First-principles data

r2SCAN+D3(BJ)-ATM run on monoclinic C₂Br₃N (P2₁/c, monoclinic), at a pressure of 1.5 GPa finished: m_e* = 2.09 m0
SCAN run on monoclinic Zn₂TlI₅ (C2, monoclinic), at the lattice parameters of CsZn₂I₅ finished: m_e* = 0.95 m0
HSE06 run on trigonal ordered Pb₂SnSe₀.₅Te₂.₅ (P3m1, trigonal) (remark: doubtful) finished: m_e* = 0.13 m0
r²SCAN run on monoclinic Sn₂CaRb₂Se₄ (C2/m, monoclinic) finished: m_e* = 0.33 m0
rev-vdW-DF2 run on SnPtS2Se2 (Pm), on the lattice of TiPtS2Se2 (remark: doubtful) finished: m_e* = 0.56 m0
HSE06 run on cubic strontium nitride hydride (Sr₂NH) (Fd3̄m, cubic) finished: m_e* = 0.70 m0
r2SCAN+D3(BJ) run on C6Br6 (P21/c), on the lattice of C6I6 finished: m_e* = 0.71 m0
r²SCAN run on rhombohedral Hg₃Mg₄S₆Se (R3m, rhombohedral) finished: m_e* = 0.17 m0
PBEsol run on rhombohedral BiCsCl₆ (R3̄m, rhombohedral) finished: m_e* = 0.49 m0
rev-vdW-DF2 run on hexagonal silver cyanide (AgCN) (P6mm, hexagonal) finished: m_e* = 0.36 m0
r²SCAN run on rhombohedral Zr₆Ag₇F₃₁ (R3̄, rhombohedral), uniaxial strain ε = +1% along [112̄0] finished: m_e* = 0.75 m0
r²SCAN run on monoclinic Au₃YO₆ (C2/m, monoclinic) finished: m_e* = 2.26 m0
PBEsol+D3 run on tetragonal carbon dioxide (CO₂) (P4₂/mnm, tetragonal), at a pressure of 2 GPa finished: m_e* = 0.87 m0
LDA run on monoclinic ordered Cd₀.₅Hg₀.₂₅Zn₀.₂₅S (Pm, monoclinic) finished: m_e* = 0.08 m0
HSE06 run on monoclinic Sn₂Cd₂MgO₅ (Cm, monoclinic) finished: m_e* = 0.57 m0
SG4 run on triclinic C₁₂H₄N₂O₂ (P1̄, triclinic) (remark: doubtful: the gap is so narrow that the bands may be inverted) finished: m_e* = 2.13 m0
MVS run on C20H17ClN2O4 (P1) (remark: doubtful) finished: m_e* = 6.45 m0
r²SCAN run on orthorhombic KAsHf₂O₆ (Amm2, orthorhombic), at a pressure of 6 GPa finished: m_e* = 1.20 m0
r²SCAN run on Pb4GeSe5 (I4) finished: m_e* = 0.26 m0
PBEsol run on cubic ZrTlAg₃S₄ (P4̄3m, cubic) finished: m_e* = 0.59 m0
MS0 run on orthorhombic chlorogermane (GeH₃Cl) (Cmc2₁, orthorhombic), at a pressure of 2 GPa finished: m_e* = 0.54 m0
PBEsol run on TlYbBr3 (Pm-3m) finished: m_e* = 0.43 m0
r2SCAN+D3(BJ) run on trigonal GeGaBiSe (P3m1, trigonal) finished: m_e* = 0.51 m0
vdW-DF-C09 run on Ca2CPNIBr (Pm) (remark: doubtful) finished: m_e* = 1.57 m0
r2SCAN+rVV10 run on rhombohedral ZrIn₂I₆ (R3̄, rhombohedral) finished: m_e* = 1.47 m0
LDA run on rhombohedral Ga₂B₂P₃Sb (R3m, rhombohedral) (remark: doubtful) finished: m_e* = 0.24 m0
PBEsol run on SrGeV2O8 (P-3) (remark: doubtful) finished: m_e* = 4.96 m0
TASK run on SrHOBr (P63mc) finished: m_e* = 0.40 m0
HSE06 run on tetragonal AlNaMg₂Se₄ (I4̄2m, tetragonal) finished: m_e* = 0.22 m0
r2SCAN+rVV10 run on monoclinic AlBNP (C2/m, monoclinic), at a pressure of 5 GPa finished: m_e* = 0.52 m0
PBEsol run on orthorhombic SrGeOSe₂ (P2₁2₁2₁, orthorhombic) finished: m_e* = 0.30 m0
LDA run on monoclinic ordered GeSe₀.₅Te₀.₅ (Cm, monoclinic) (remark: doubtful: the gap is so narrow that the bands may be inverted) finished: m_e* = 0.15 m0